DFT results

We ran B3LYP-D4/C-PCM on the second intermediate in the aqueous oxidation of the Ga-P bond of Ga(OH)2(H2O)-PH2 (a cluster model of GaP) by H2O2 (6 further explicit waters, etchant at 1 mol/L, multistep oxidation; at this point: with the bond whole and a new group other than water on the metal) and found that its length of the Ga–P bond to the leaving group is 2.693 angstrom.